Simulation summary

| Formula | Space group | Method | Result |
|---|---|---|---|
| tetragonal SrCaZn2F8 | I-4 | DFT (r2SCAN) | G-modulus 20.3 GPa; Young's modulus of elasticity 55.8 GPa; Poisson's coefficient ν 0.37; ρ 4.21 g/cm^3; bulk modulus under hydrostatic loading 71.6 GPa; universal anisotropy 2.3 |
| trigonal RbMn2PuI8 | P-3 | r²SCAN+U | magnetic moment per atom 1.25 μ_B/atom |